Calculated properties

Q: What does r2SCAN+U give for rhombohedral La2CoMnO6 (R-3, no. 148)?
A: The average on-site force constant of La is 166 N/m, the average on-site force constant of Co is 219 N/m, the average on-site force constant of Mn is 456 N/m and the average on-site force constant of O is 166 N/m.

Task: estimate the r²SCAN result for hexagonal CaZn5 (P6/mmm, no. 191).
Answer: V/N 17.0 Å³ per atom

Task: estimate the r2SCAN+rVV10 result for InSbSe4 (P2/m).
Answer: average on-site force constant of In 107 N/m, average on-site force constant of Sb 159 N/m and average on-site force constant of Se 95 N/m

Q: What does r2SCAN+SOC give for LiAgV2O4F4 (P2/c) (remark: The holes are so heavy that they may hop rather than move in bands, which the calculation assumes)?
A: The undoped electrical conductivity over relaxation time at 900 K is 3.7e-05 ×10¹⁸ per Ω m s.

Q: What does HSE06+SOC give for electrons in Tl3V5O14 (P31m)?
A: The S at carrier concentration 1e+18 cm⁻³ and T = 300 K is -686 μV K⁻¹, the S at carrier concentration 1e+19 cm⁻³ and T = 300 K is -488 μV K⁻¹, the S at carrier concentration 1e+20 cm⁻³ and T = 300 K is -292 μV K⁻¹ and the S at carrier concentration 1e+21 cm⁻³ and T = 300 K is -108 μV K⁻¹.

Q: What does r2SCAN+U give for quadruple perovskite DyCu3Fe4O12 (Im-3)?
A: The rms vibrational amplitude of dysprosium along a single axis at T = 0 K is 0.037 Å, the rms vibrational amplitude of copper along a single axis at T = 0 K is 0.036 Å, the rms vibrational amplitude of iron along a single axis at T = 0 K is 0.038 Å and the rms vibrational amplitude of oxygen along a single axis at T = 0 K is 0.054 Å.

Q: What does r2SCAN+U give for V2SiO5 (Fddd) (remark: without LO-TO splitting)?
A: The highest phonon wavenumber at q = 0 (without LO–TO splitting) is 991 cm⁻¹.

Q: What does r²SCAN give for trigonal CaMg5As4 (P-3m1, no. 164) (at 300 K)?
A: The wavenumber below which vibrational modes carry 50% of the heat current is 68 cm⁻¹ and the wavenumber below which vibrational modes carry 90% of the heat current is 147 cm⁻¹.

Q: What does r²SCAN give for rhombohedral Ag6TiF12 (R-3, no. 148)?
A: The V/N is 14.8 Å³ per atom.

Q: What does r²SCAN give for Ba2Cu5F14 (C2/c)?
A: The pressure coefficient of the highest-frequency mode is 8.4 cm-1/GPa, the Grueneisen coefficient of the highest-lying vibrational mode is 0.92, the minimum mode Grüneisen parameter for frequencies at or above 50 cm-1 is 0.28 and the incompressibility is 60 GPa.

Q: What does r²SCAN give for rhombohedral Sr3BiRhO6 (R-3c, no. 167)?
A: The rms thermal displacement of O atoms parallel to c at 298 K is 0.086 Å and the root-mean-square displacement of oxygen perpendicular to the c axis at 298 K is 0.087 Å.

Task: estimate the r2SCAN+SOC result for p-type conduction in orthorhombic Ca2ZnP2 (Cmc21, no. 36).
Answer: S at carrier concentration 1e+18 cm⁻³ and T = 900 K 655 μV K⁻¹, S at carrier concentration 1e+19 cm⁻³ and T = 900 K 460 μV K⁻¹, S at carrier concentration 1e+20 cm⁻³ and T = 900 K 272 μV K⁻¹ and S at carrier concentration 1e+21 cm⁻³ and T = 900 K 122 μV K⁻¹

Task: estimate the r2SCAN+rVV10 result for stannite Cu2CdGeTe4.
Answer: phonon free energy Fph(50 K) 22 meV/atom, phonon free energy Fph(100 K) 15 meV/atom, phonon free energy Fph(200 K) -12 meV/atom, phonon free energy Fph(298 K) -50 meV/atom, phonon free energy Fph(600 K) -212 meV/atom and phonon free energy Fph(1000 K) -486 meV/atom

Task: estimate the HSE06+SOC result for p-type conduction in tetragonal Sr3SiO5 (P4/ncc, no. 130).
Answer: peak thermoelectric power factor per relaxation time at 300 K 46 ×10¹⁰ W/(m K² s), peak thermoelectric power factor per relaxation time at 600 K 67 ×10¹⁰ W/(m K² s) and peak thermoelectric power factor per relaxation time at 900 K 74 ×10¹⁰ W/(m K² s)

Task: estimate the r2SCAN+U result for monoclinic Sr2NiTeO6 (P21/c, no. 14) (at 600 K).
Answer: lattice heat conductivity 1.4 W/m·K, monoisotopic lattice thermal conductivity 1.4 W/m·K, lattice thermal conductivity of a polycrystal with 100 nm grains 1.3 W/m·K, phononic thermal diffusivity 0.43 mm²/s, CV per unit volume 3.12 MJ/(m³ K) and heat-capacity-weighted anharmonic phonon linewidth as a percentage of frequency 7.0

Task: estimate the r²SCAN result for monoclinic Li2Cu3(SeO3)2(SeO4)2 (C2/c, no. 15) (at 300 K).
Answer: wavenumber below which vibrational modes carry 50% of the heat current 38 cm⁻¹ and wavenumber below which vibrational modes carry 90% of the heat current 99 cm⁻¹